DFT results

Q: What does r²SCAN with spin–orbit coupling + Boltzmann transport give for YCoGe2 (Cmcm) (remark: the same calculation in r2SCAN missed its lab check)?
A: The ρ_a(673 K), phonon-limited is 42.8 μΩ cm, the electron-phonon resistivity at 673 K along [010] is 148 μΩ cm, the ρ_ph along the c axis at 673 K is 34.6 μΩ cm and the orientationally averaged phonon-limited resistivity at 673 K is 50.8 μΩ cm.